Crystal & Space group & Method & Remark & Formation energy [eV per atom] \\
\hline
ordered Ga$_{0.8}$Al$_{0.2}$P & #160 & PET-MAD-S 1.6+D3(BJ) (machine-learned potential) & - & -0.6 \\
V$_{5}$TaC$_{3}$ & #146 & PBEsol & - & -0.5 \\
CsKScInCl6 & R3 & MACE-MPA-0 (machine-learned potential) & - & -2.0 \\
CuHgTlTe3 & Cm & PBEsol & - & -0.1 \\
CaRhAl4Si2 & P4/mmm & HSE06 & - & -0.6 \\
luzonite-type In$_{0.25}$Ga$_{0.75}$P & #215 & SG4 & - & -0.3 \\
MgHg3S2Te2 & R3m & r2SCAN & - & -0.5 \\
AlGaTeSSe & #1 & r2SCAN & - & -0.8 \\
Y2CuPd & Fm-3m & r2SCAN & - & -0.6 \\
WTi$_{5}$ & #2 & SevenNet-l3i5 (machine-learned potential) & - & 0.0 \\
FeCrW$_{2}$ & #225 & r2SCAN & - & 0.2 \\
NiAgP & #187 & HSE06 & - & 0.0 \\
MgRhGa & P-62m & TM & doubtful: it includes the strain energy of another functional's geometry & -0.5 \\
CaSrBa$_{2}$Se$_{4}$ & #10 & r2SCAN & - & -2.3 \\
Pt$_{2}$MnHf & #139 & r2SCAN & - & -0.9 \\
MnRh2Al3 & P4/mmm & MACE-MPA-0 (machine-learned potential) & - & -0.8 \\